r2SCAN meta-GGA run on Sc3RuAg2 (No. 123) finished: DOS near E_F (about ±0.2 eV) = 0.599 states/eV per atom
HSE12s+SOC run on RuPt2Al4 (No. 166), +1% uniaxial strain along [0001] finished: DOS near E_F (about ±0.2 eV) = 0.214 states/eV per atom, elastic strain energy = 1.157 meV atom⁻¹, σ (uniaxial, tension positive) = 2.521 GPa
HSE06 hybrid DFT run on MnP-type platinum silicide, +4.5% shear strain between [010] and [100] finished: DOS near E_F (about ±0.2 eV) = 0.183 states/eV per atom, elastic strain energy = 5.504 meV atom⁻¹, shearing stress = 2.727 GPa
HSE06 hybrid DFT run on HfSnO (No. 156) finished: DOS near E_F (about ±0.2 eV) = 0.230 states/eV per atom, mean magnitude of the group velocity on the Fermi surface = 9.058 10⁵ m/s
HSE06 hybrid DFT run on Ti2NbMo5 (No. 12) finished: DOS near E_F (about ±0.2 eV) = 0.787 states/eV per atom
r2SCAN meta-GGA run on In2Al2N3Sb (Pm) finished: DOS near E_F (about ±0.2 eV) = 0.120 states/eV per atom
HSEsol run on ZrNi2P2 (No. 139) finished: DOS near E_F (about ±0.2 eV) = 0.165 states/eV per atom
DFT (PBEsol) run on Pd2CuSn4 (No. 166), -0.8% biaxial strain in the (10-10) plane finished: DOS near E_F (about ±0.2 eV) = 0.363 states/eV per atom, elastic strain energy = 0.977 meV atom⁻¹, average in-plane stress (tensile positive) = -0.975 GPa
vdW-DF-cx run on Pb2Se3 (No. 166) finished: DOS near E_F (about ±0.2 eV) = 0.577 states/eV per atom
DFT (PBEsol) run on La2Y2PSbBi2 (P2/m), -2.4% biaxial strain in the (100) plane finished: DOS near E_F (about ±0.2 eV) = 0.189 states/eV per atom, elastic strain energy = 9.743 meV atom⁻¹, average in-plane stress (tensile positive) = -2.189 GPa
r2SCAN meta-GGA run on CuSbSe (No. 31) finished: DOS near E_F (about ±0.2 eV) = 0.330 states/eV per atom, unscreened plasma energy averaged over polarisation directions = 3.956 eV, direction-averaged ρλ = 20.56 10⁻¹⁶ Ω m²
optPBE-vdW run on FeRh3Al2 (No. 123), -3% uniaxial strain along [100] finished: DOS near E_F (about ±0.2 eV) = 0.517 states/eV per atom, spin polarisation in the vicinity of the Fermi level = -61.77 %, largest local magnetic moment (spin contribution) = 3.105 μ_B, elastic strain energy = 8.173 meV atom⁻¹, σ (uniaxial, tension positive) = -6.626 GPa